1. La4LuSc3O12 [P-1], +2% uniaxial strain along [001]: DFT (r2SCAN) total energy per atom referenced to zero strain 2.834 meV per atom, uniaxial tensile stress (negative in compression) 3.479 GPa
2. ordered GaAs0.4Sb0.6 [R3m], +1.5% uniaxial strain along [0001]: PET-OMAD-S (machine-learned potential) total energy per atom referenced to zero strain 1.756 meV per atom, uniaxial tensile stress (negative in compression) 1.412 GPa
3. PtSnS4 [C2/m], -1.5% biaxial strain in the (001) plane: PBE+D3(BJ) total energy per atom referenced to zero strain 3.579 meV per atom, half-trace of the in-plane stress tensor (compression negative) -1.856 GPa
4. MnW [Cmmm], +2.25% shear strain between [100] and [001]: MACE-MPA-0 (machine-learned potential) total energy per atom referenced to zero strain 2.572 meV per atom, shearing stress (τ) 2.624 GPa
5. NbO2 [I41/amd], +1% uniaxial strain along [110], other dimensions held: PET-MAD-S 1.6 (machine-learned potential) total energy per atom referenced to zero strain 1.318 meV per atom, uniaxial tensile stress (negative in compression) 3.575 GPa
6. vacancy-ordered double perovskite SnCs2Cl6, +1.2% biaxial strain in the (001) plane: PET-OMat-S (machine-learned potential) total energy per atom referenced to zero strain 0.379 meV per atom, half-trace of the in-plane stress tensor (compression negative) 0.147 GPa
7. NiFeMn2 [P4/mmm], -2.25% uniaxial strain along [110]: MEAM (force field) total energy per atom referenced to zero strain 2.215 meV per atom, uniaxial tensile stress (negative in compression) -1.698 GPa
8. TiSiO4 [P2], +2.25% uniaxial strain along [010], other dimensions held: DFT-PBEsol total energy per atom referenced to zero strain 1.004 meV per atom, uniaxial tensile stress (negative in compression) 1.081 GPa
9. TiHf5N6 [P4/mmm], +1% uniaxial strain along [100]: PET-OMAD-S (machine-learned potential) total energy per atom referenced to zero strain 1.174 meV per atom, uniaxial tensile stress (negative in compression) 3.417 GPa
10. GaAlSbBi [P3m1], +1.5% biaxial strain in the (0001) plane, other dimensions held: WC total energy per atom referenced to zero strain 4.581 meV per atom, half-trace of the in-plane stress tensor (compression negative) 1.652 GPa
11. ordered In0.25Ga0.75N [Pm], -2% uniaxial strain along [010]: GFN1-xTB (tight binding) total energy per atom referenced to zero strain 2.171 meV per atom, uniaxial tensile stress (negative in compression) -2.540 GPa
12. wurtzite GaP [P63mc], +2.4% uniaxial strain along [11-20]: rVV10 total energy per atom referenced to zero strain 4.663 meV per atom, uniaxial tensile stress (negative in compression) 2.936 GPa